Compound  Space group  System  Theory  Remark  Result
LaMn$_2$SiN  Cmcm, orthorhombic  (100)-oriented surface, film thickness 5.7 Å  GGA-PBEsol  not the ground state  surface energy γ 1.99 J/m²
Rb$_2$TeCl$_6$  I4/m, tetragonal  (101)-oriented surface, film thickness 5.9 Å  DFT-LDA  -  E$_{vac}$ − E$_{VBM}$ 6.47 eV
ReSeTe  F-43m  -  r²SCAN+rVV10  -  enthalpy of formation -0.31 eV atom⁻¹
BiSeBr  -  S substituting for Se in a sheet, 1 in 12  HSE  doubtful  CBM depth below vacuum 4.49 eV